Simulation summary

Formula	Symmetry	Functional	Cell volume per atom [Å³ per atom]
SnAl$_2$Rh$_2$	P$\bar{3}$m1	hybrid DFT (HSE06)	16.6